Simulation summary

[r2SCAN meta-GGA] Ni7Cu2 [P-31m, #162]: DOS within ~0.2 eV of E_F = 1.074 states/eV per atom, spin polarisation of the electronic states near the Fermi level = -69.80 %, G_Hill = 89.63 GPa, VRH Young's modulus = 234.6 GPa, elastic tensor component C11 = 352.0 GPa, elastic tensor component C12 = 138.6 GPa